First-principles data

1. A-La2O3, Zr substitutional on La next to interstitial O (Zr_{La}–O_{i}), q = +1, O site (6 × La, 2.73 Å): r2SCAN (remark: such values missed their lab check, which had only other elements) initial-state La 3d core-level shift (CLS) in binding energy vs. pristine bulk, mean over 2 atoms 3.1 Å from the defect centre 0.12 eV, initial-state La 3d BE shift vs. pristine bulk (one atom, 3.4 Å from defect center) 0.23 eV, initial-state La 3d BE shift vs. pristine bulk (one atom, 3.7 Å from defect center) -0.05 eV, initial-state La 3d BE shift vs. pristine bulk (one atom, 4.5 Å from defect center) 0.25 eV